Computed values

[r2SCAN] Zr3HfO8 [P-1]: computed minimum direct energy gap = 4.26 eV
[HSE06] HgAs2S4 [P1]: computed minimum direct energy gap = 2.64 eV, computed band gap with SOC = 2.46 eV
[HSE06] Li2AgF6 [P21/c]: computed minimum direct energy gap = 2.25 eV
[HSE06] CrMn3NaSe5 [Ama2]: computed minimum direct energy gap = 1.45 eV, density = 5.17 g/cm3
[r2SCAN] PtSi2O6 [P-1]: computed minimum direct energy gap = 2.13 eV
[HSE06] TlCs2GeTe4 [C2]: computed minimum direct energy gap = 0.95 eV
[r2SCAN] HfAuNaO3 [Pmma]: computed minimum direct energy gap = 2.12 eV
[r2SCAN+rVV10] gold trifluoride [P6_122], no spin: computed minimum direct energy gap = 2.10 eV
[HSE06] Mo2B2O9 [P21/c]: computed minimum direct energy gap = 3.72 eV
[HSE06] uzonite (tetraarsenic pentasulfide): computed minimum direct energy gap = 2.79 eV
[HSE06+D3] BCNF4 [Pnma]: computed minimum direct energy gap = 9.35 eV, density = 2.03 g/cm3, E_hull (compound itself excluded from the hull) = 286 meV/atom
[HSE06] Bi2MnMg4Te2 [P3m1]: computed minimum direct energy gap = 1.09 eV
[HSE06] Sn3InLi2Cs3 [Pnma]: computed minimum direct energy gap = 1.04 eV, computed band gap with SOC = 0.92 eV
[r2SCAN+U] Co2SrO4 [Pmmn], no spin: computed minimum direct energy gap = 2.79 eV
[r2SCANh] perovskite strontium hafnium sulfide [Pnma]: computed minimum direct energy gap = 1.57 eV, computed band gap with SOC = 1.56 eV, density = 5.28 g/cm3, E_hull (compound itself excluded from the hull) = -20 meV/atom
[r2SCAN] Hf3YN5 [R3]: computed minimum direct energy gap = 0.93 eV